Calculations on the ligand transfer O* + SF4 → O-SF3* + F*, which hands F to a top Hf atom (originally bonded to 6 O) on clean m-HfO$_{2}$(-111) (1.31 nm^2 surface supercell) with r2SCAN+rVV10 yield a ΔE$_{ZPE}$ for the reaction, from isolated reactants to product of 0.02 eV.
Calculations on the etch step (*Si)2GeF2 + H(g) → (*Si)GeHF2 + *Si• (H• breaking the Ge-Si back bond, from the Ge side; once the site has reacted with 1 F2) on Si$_{0.5}$Ge$_{0.5}$(100)-(2×1) with its dimer atoms each bearing one F (Ge site with initial d(Ge–F) = 1.72, 1.77 Å and d(Ge–Si) = 2.39, 2.40 Å, 1.22 nm² supercell) with r2SCAN+rVV10 (remark: one random arrangement of the alloy) yield a ΔE$_{ZPE}$ for the reaction, from isolated reactants to product of 0.20 eV.
With r2SCAN+rVV10, we obtain for the etch step *Mg + *OH + HBr(g) → *Mg-Br + H2O(g) (HBr turning OH into H2O) on hydroxylated MgO(111), with 13.1 bridging OH per nm² (supercell cross-section 0.91 nm²) a zero-point correction ΔE$_{ZPE}$ to the energy of reaction from isolated reactants to isolated products of 0.07 eV.
With r2SCAN+rVV10, we obtain for the etch step (*Si)(*SiH)SiH2 + H(g) → (*Si)SiH3 + *SiH• (H• breaking the Si-Si chain bond; once the site has reacted with 1 H2) on Si(110), with one H on each top Si atom (1.25 nm² cell) (remark: other bonds change too) a ΔZPE_rxn (separated reactants → product) of 0.10 eV.
With r2SCAN+rVV10, we obtain for the reaction GeH4(g) → GeH3* + H* (dissociative adsorption; GeH3 goes to the Ge atom and H to the Sn atom) at the two atoms of one dimer (bare Ge and bare Sn) on otherwise H-saturated Ge(001)(2×1) (periodic surface cell, 2.56 nm²) (remark: other bonds change too; the product isn't quite the equation's) a change in zero-point energy from the separated reactants to the product of -0.05 eV.
With r2SCAN+rVV10, we obtain for the etch step HF(g) → F (on 1 Zr) + H (on 1 O) (HF splitting its H-F bond, starting over Zr and O) on clean monoclinic ZrO$_{2}$(001) surface (supercell cross-section 1.07 nm²) (remark: the surface is metastable, as it has a lower form) a ΔZPE_rxn (separated reactants → product) of 0.11 eV.
With r2SCAN+rVV10, we obtain for the reaction Si-N + NH3 → Si-NH2 + H-N of one molecule with one Si-N bond in amorphous Si2N2O (at one 1.72 Å bond picked as typical, with the attacked Si bonded to 4 N, and the leaving N to 3 Si at angles of 118° and 128° to the bond) (remark: a learned potential made the glass; other bonds change too; the attacked bond doesn't fully break) a zero-point contribution to the energy of reaction (referenced to the isolated molecule and pristine glass) of 0.17 eV.
Calculations on the reaction SnH4(g) + H* → SnH3* + H2(g) (exchange with a surface group; the two bonds swap partners) at a surface Ge atom on hydrogen-terminated Ge(111) surface (periodic surface cell, 1.25 nm²) with r2SCAN+rVV10 (remark: other bonds change too; the product isn't quite the equation's) yield a difference in zero-point energy between the separated products and the separated reactants (products minus reactants) of -0.11 eV.
Calculations on the reaction SiCl2(g) → SiCl2* (addition to dangling bonds; the Si atom bridges the two sites) at two neighbouring top atoms (bare C and bare C) on 4H-polytype SiC(000-1) otherwise covered by H (periodic surface cell, 0.98 nm²) with r2SCAN+rVV10 yield a change in zero-point energy from the separated reactants to the product of 0.07 eV.
Calculations on the reaction O-H* + (O)2TiCl2* → (O)3TiCl* + HCl (later ligand exchange; following O-H* + TiCl4 → O-TiCl3* + HCl and then O-H* + O-TiCl3* → (O)2TiCl2* + HCl; the grafted Ti is bonded to two O of the surface) on OH-terminated anatase TiO$_{2}$(001) with 4.7 terminal OH groups per nm² (periodic surface cell, 1.28 nm²) with r2SCAN+rVV10 (remark: may be largely strain) yield a ZPE correction to the reaction energy, with separated products as the final state of -0.12 eV.
Calculations on the reaction H* + H* → H2(g) (recombinative desorption) at neighbouring atoms of two dimers in one row (Si-H and Si-H) on otherwise clean Si(001)-(2×1) with one subsurface P atom directly below the reaction site (periodic surface cell, 2.36 nm²) with r2SCAN+rVV10 (remark: a bare dimer is flat rather than buckled in some state) yield a ZPE correction to the reaction energy, with separated products as the final state of -0.16 eV.
With r2SCAN+rVV10, we obtain for the reaction La-O + HF → La-F + H-O of one molecule with one La-O bond in a-La$_{2}$O$_{3}$ (at one 2.39 Å bond selected for low transition-state and product energies, attacked La coordinated by 6 O, leaving O by 3 La, La–O–La angles of 105° and 106° to the breaking bond) (remark: a learned potential made the glass; other bonds change too; the molecule falls apart with no barrier; the attacked bond doesn't fully break) a zero-point contribution to the energy of reaction (referenced to the isolated molecule and pristine glass) of 0.10 eV.
With r2SCAN+rVV10, we obtain for the reaction O-SiH(NMe2)2* → O-SiH(NMeCH2)* + HNMe2 (hydrogen transfer between ligands; following O-H* + SiH(NMe2)3 → O-SiH(NMe2)2* + HNMe2; the grafted Si is bonded to one O of the surface) on a-SiO$_{2}$ surface, OH coverage 4.1 nm⁻² (periodic surface cell, 1.45 nm²) (remark: one patch of a glass that a learned potential made; other bonds change too) a ZPE correction to the reaction energy, with separated products as the final state of -0.10 eV.
Calculations on the etch step F2(g) → 2 F (near the surface, with no covalent bond to it), with none of the surface's bonds parted (the first reaction of F2 near the Si-N back bond of (*N)2SiF2; once the site has reacted with 1 HF; the site also has a dative bond to *NH2) on β-Si$_{3}$N$_{4}$ (0001) slab with 6.0 surface NH$_{2}$ and 6.0 surface NH per square nanometer (1.50 nm^2 surface supercell) with r2SCAN+rVV10 (remark: its electronic state is in doubt) yield a ΔE$_{ZPE}$ for the reaction, from isolated reactants to product of -0.04 eV.
With r2SCAN+rVV10, we obtain for the etch step *WOF2 + *F → WOF3(g) (the W is an adatom, and takes F from the terrace) on F-covered W(110) (8.0 F atoms per nm² on the terrace) (1.13 nm^2 surface supercell) (remark: the open-shell product is less sure) a ZPE correction to ΔE$_{r}$ to the separated products of -0.03 eV.
Calculations on the reaction Cl* + H* → HCl(g) (recombinative desorption) at the two atoms of one dimer (Si-Cl and Si-H) on otherwise clean Si(001)-2×1, with one Ga atom just under the site (2.36 nm² cell) with r2SCAN+rVV10 yield a ZPE correction to the reaction energy, with separated products as the final state of -0.08 eV.